## dissociation of adsorbed CH₃CH₂OH into adsorbed CH₂CH₂OH and H on C₆H₆-precovered Mo(110) (1.7 C₆H₆ per nm²), 1.75 nm² surface supercell
harmonic transition-state theory on RPBE//rev-vdW-DF2 results
remark: any barrier to entering the layer is left out
log10 of the reactive sticking probability at 300 °C, assuming no blocking by the layer: -12.9